First-principles data

* Pd3Ni2 (No. 15), (110)-oriented surface, film thickness 8.2 Å: PBEsol work function 5.00 eV
* Ni4CuAl3 (No. 123), (110)-oriented surface, film thickness 8.1 Å: r2SCAN work function 4.77 eV
* CaNi4Sn2 (No. 140), (101)-oriented surface, film thickness 8.1 Å: HSEsol work function 4.00 eV
* Ti4SiBi2, (101) thin film, slab thickness of about 9 Å, surface indexed in the ordered cell: HSEsol work function 3.81 eV
* L10 TaIr, (110)-oriented surface, film thickness 6.0 Å: LDA work function 4.51 eV
* Li2ZnSi (No. 194), (0001)-oriented surface, film thickness 4.1 Å: rVV10 work function 2.30 eV
* Pt3NiAl5 (No. 156), (11-20)-oriented surface, film thickness 8.3 Å: MS-B86bl work function 4.52 eV
* RuRh2Pd (No. 166), (11-20)-oriented surface, film thickness 8.0 Å: HSE06 work function 4.36 eV
* TiNbMo4Ru2 (No. 166), (11-20)-oriented surface, film thickness 4.4 Å: r2SCAN work function 4.39 eV
* NbFeGe (Pnma), (010) surface, 7.6 Å film: vdW-DF work function 4.21 eV
* SrRhCoSi2 (I-4m2), (100) surface, 4.0 Å film: HISS work function 3.81 eV
* Ba3SnCl2 (No. 71), (100)-oriented surface, film thickness 9.5 Å: MS-B86bl work function 2.03 eV
* Ti2Sn3Se10 (No. 12), isolated sheet, 2L: rVV10 work function 5.94 eV
* Rh2B, (001) thin film, t ≈ 8 Å, outermost Rh atoms replaced with Ru: HSE06 work function 5.07 eV
* AgAl, (100) thin film, ~9 Å slab cut parallel to the {110} planes of the cubic parent structure: vdW-DF2 work function 4.43 eV
* ZrTa2Al4 (No. 139), (101)-oriented surface, film thickness 12.6 Å: vdW-DF-cx work function 4.38 eV
* NbCu2 (No. 191), (10-10)-oriented surface, film thickness 11.0 Å: WC work function 4.99 eV
* MgIn2Ga (I-4m2), (110) surface, 8.8 Å film: optB88-vdW work function 3.88 eV
* TaNi2Al3 (No. 123), (110)-oriented surface, film thickness 4.0 Å: WC work function 4.25 eV
* CaZn2GaSi (No. 119), (100)-oriented surface, film thickness 6.0 Å: r2SCAN+SOC work function 3.93 eV
* NbAlC (P4/nmm), (110) surface, 11.1 Å film: HSE06 work function 3.72 eV
* TaWMo2C4 (No. 156), (11-20)-oriented surface, film thickness 4.4 Å: r2SCAN work function 4.27 eV
* Ni2AuIn (No. 183), (10-10)-oriented surface, film thickness 5.8 Å: HSEsol work function 4.39 eV
* Y2Ni2Sn, (010) thin film, ~11 Å thick: PBEsol work function 3.94 eV
* Ba4PBiO (I4mm), (100) surface, 12.8 Å film: HSE06 work function 2.56 eV
* Zr2Zn3 (Fdd2), (100) surface, 6.9 Å film: optPBE-vdW work function 3.88 eV
* Sc3CoAl3Sn2 (P-62m), (10-10) surface, 18.0 Å film: HSE06 work function 3.97 eV
* Ti2NbCN2 (I4mm), (110) surface, 6.4 Å film: r2SCAN work function 2.98 eV
* MoVS4 (No. 12), isolated sheet, layer count 1: optB88-vdW work function 6.11 eV
* RhSn (No. 194), (11-20)-oriented surface, film thickness 7.8 Å: PBEsol work function 4.48 eV
* CrIr (No. 123), (101)-oriented surface, film thickness 8.6 Å: vdW-DF work function 4.88 eV
* Y2RuF2 (No. 139), (100)-oriented surface, film thickness 5.2 Å: BEEF-vdW work function 3.34 eV